First-principles data

| Compound | System | Method | Remark | Energy of the transition state relative to the gas-phase reactant [eV] |
|---|---|---|---|---|
| reaction MoO2(acac)2* → MoO2(CH3C(O)CC(CH3)O)(acac)* + H* on Mo(110) precovered with 1.1 acac per nm² | 1.75 nm² cell, acac: acetylacetonate | RPBE//rev-vdW-DF2 | the barrier may be far too high, as the path may not begin at the reactant's lowest pose; the search may have missed a lower arrangement of the layer | -1.65 |
| reaction N2H4* → 2 NH2* on Ru(10-15) precovered with 2.2 tmm per nm² | 1.35 nm² cell, tmm: trimethylenemethane | RPBE//rev-vdW-DF2 | the layer has a lower arrangement that the search missed; counts from the reactant's rearranged layer; the search may have missed a lower arrangement of the layer; any barrier to entering the layer is left out | -0.49 |
| reaction N2H4* → 2 NH2* on Ir(211) precovered with 1.6 (MeCp) per nm² | 1.82 nm² cell | rev-vdW-DF2 | this method missed its lab check on clean surfaces' barriers; any barrier to entering the layer is left out | -1.46 |